DFT results

[DFT (PBE)] Np3Zr3Ru4Pb2 (P4/mmm): theoretical density = 11.90 g/cm^3, decomposition energy (negative if stable) = 90 meV per atom, E_coh per atom = 5.83 eV atom⁻¹, electronic density of states at the Fermi level N(EF) = 1.41 per eV per atom
[r2SCAN meta-GGA] Rb2CuMgF6 (Pmmm): total magnetic moment per atom = 0.10 μ_B/atom
[BEEF-vdW] LiAgMnS2 (Fdd2): largest site-resolved magnetic moment = 4.01 μ_B, μ0M = 0.00 T, energy of the lowest non-ferromagnetic order relative to the ferromagnetic state = -142 meV per magnetic atom
[DFT (PBE)] Cr2FeC (Pnma): largest site-resolved magnetic moment = 1.01 μ_B, μ0M = 0.00 T, abs(P(EF)) = 0.0 %, energy of the lowest non-ferromagnetic order relative to the ferromagnetic state = -11 meV per magnetic atom
[r2SCAN+rVV10] CsNaTiO3 (Cmcm): theoretical density = 4.50 g/cm^3, decomposition energy (negative if stable) = -11 meV per atom, E_coh per atom = 5.26 eV atom⁻¹
[DFT (PBE)] YNi2Sn2 (P2_1/m): shear modulus = 23.6 GPa, elastic modulus = 65 GPa
[r2SCAN meta-GGA] Ba2MnFeO5 (Aem2): total magnetic moment per atom = 0.00 μ_B/atom
[r2SCAN meta-GGA] Bi3O3(OH)Cl2 (P1): total magnetic moment per atom = 0.00 μ_B/atom